First-principles data

1. ZrTiNi8As4 (Cmmm): LDA (remark: doubtful: it includes the strain energy of another functional's geometry) energy relative to the composition-weighted average of ZrNi4As2 and TiNi4As2 in their P42/mnm forms -2.037 meV per atom